amorphous phase of In-Ga-Zn-O with 1:2:1 cation stoichiometry, O atom (neighbours Ga at 1.85 Å (which has 4 O), Ga at 1.88 Å (4 O), Zn at 2.05 Å (5 O); 2.89 Å from the defect) at an O vacancy holding one H (charge 0; as H on metal; the missing O was bonded to 1 In and 2 Ga; nearest metals In at 1.7 Å, Ga at 1.8 Å, In at 2.7 Å, Ga at 2.8 Å and Ga at 3.3 Å); r2SCAN meta-GGA (remark: a learned potential made the glass; it may ionize in a larger cell; this form is never the stable one in HSE06); integrated s spin density within the atom's PAW sphere 0.011 electrons; p spin population ρ_p inside the atom's PAW sphere 0.056 electrons
amorphous In-Ga-Zn oxide (In:Ga:Zn = 4:1:1), In atom (bonded to 6 O; 3.83 Å from the defect) at an O vacancy holding one H (charge +1; as H on metal; the missing O was bonded to 2 In, 1 Ga and 1 Zn; nearest metals In at 2.1 Å, Ga at 2.1 Å, In at 2.2 Å, Zn at 2.4 Å and Zn at 3.4 Å); HSE06 on r2SCAN geometries (remark: such values missed their lab check, which had only other elements; a learned potential made the glass; the sign means little, as η is near 1); ¹¹⁵In quadrupole coupling C_Q (eQV_zz/h) 225 MHz
OH-covered wurtzite CoO(0001) (5.7 bridging OH/nm²) as a model for the native oxide on Co, reaction O-H* + Ru(EtCp)2 → O-Ru(EtCp)* + EtCpH (Ru(EtCp)2 = bis(ethylcyclopentadienyl)ruthenium) at a full inhibitor layer of acetylacetone (enol) (bound by Hacac + OH* → C5H7O2* + H2O; 2.8 per nm²), at a gas pressure of 10 Pa, in a 1.40 nm² simulation cell; transition-state theory on rev-vdW-DF2//r2SCAN+rVV10 (remark: not checked against measurements; a higher saddle may lie on the way; an unconfirmed saddle; other bonds change too; this method nearly closes the oxide's gap; with estimated vibrations); log10 of the site-normalized net reaction rate in s⁻¹ at 150 °C, with competing channels neglected -39.3; log10 of the site-normalized net reaction rate in s⁻¹ at 250 °C, with competing channels neglected -32.0; log10 of the site-normalized net reaction rate in s⁻¹ at 350 °C, with competing channels neglected -27.0
GaN, Pb on the Ga site, ground-state structure at each charge state q; DD-r2SCAN (remark: not checked against measurements); lowest eigenvalue of the elastic dipole tensor in charge state +1, with the Fermi level at the VBM (positive for lattice expansion) 11.0 eV; elastic dipole P_mid (intermediate eigenvalue, positive for outward expansion of the crystal), charge +1, E_F = VBM 14.0 eV; maximum principal elastic dipole, charge +1, E_F − E_VBM = 0 (positive for expansion) 14.0 eV
surface formed when 10.2 F atoms per nm² are added to clean Si(100) with p(2×2) dimer buckling, recoil ejection of F from the surface, F knocked outward at 0° to the surface normal, no atom higher, 1 F-Si bond to the substrate, 1.18 nm² supercell at 0 K; r2SCAN meta-GGA; F–Si internuclear separation for the bond holding it to the surface before the recoil is applied 1.60 Å; q(F) of the kicked atom (Bader partitioning, before recoil) -0.83 e
Si36N22C28H54 model of a-SiCN:H at 39 at% H, one Ar atom, at the top of the barrier in one periodic cell's bottleneck, closest contact 2.62 Å between Ar of the gas and H of the glass, opening centred 1.81 Å from the nearest atom of the undisturbed structure; r2SCAN+rVV10 (remark: the glass is a bond-switching model); harmonic wavenumber ν̃ of the highest-frequency guest mode in a rigid glass matrix 140 cm-1; guest harm. vib. freq. (2nd highest, glass fixed) 80 cm-1
clean (111) facet of Cu, reaction Hf(NMe2)4 → Hf(NMe2)3* + NMe2* (Hf(NMe2)4 = tetrakis(dimethylamido)hafnium) at a full inhibitor layer of trichloro(propyl)silane (bound by Si(nPr)Cl3 → SiC3H7Cl2* + Cl*; 2.0 per nm²), at a gas pressure of 10 Pa, in a 1.48 nm² simulation cell; transition-state theory on optB88-vdW//r2SCAN+rVV10 (remark: not checked against measurements; the inhibitors move aside, over an unknown barrier; the product can fall back, so it assumes a further step that takes 1 s; with estimated vibrations); log10 of the site-normalized net reaction rate in s⁻¹ at 150 °C, with competing channels neglected -9.3; log10 of the site-normalized net reaction rate in s⁻¹ at 250 °C, with competing channels neglected -11.0; log10 of the site-normalized net reaction rate in s⁻¹ at 350 °C, with competing channels neglected -12.2
amorphous Ga-Zn oxide (Ga:Zn = 2:1), O atom (neighbours Ga at 1.85 Å (which has 4 O), Ga at 1.92 Å (4 O), Ga at 1.96 Å (5 O); 2.21 Å from the defect) at an O vacancy (charge +2; the missing O was bonded to 3 Ga; nearest metals Ga at 2.0 Å, Ga at 2.2 Å, Ga at 2.4 Å, Zn at 3.1 Å and Ga at 3.1 Å); LAK ΔSCF on r2SCAN geometries (remark: not checked against measurements; a learned potential made the glass; without the cell's charged background, about 0.2 eV higher per unit of positive charge); O 1s core-level binding energy shift relative to the O average in the defect-free film 1.10 eV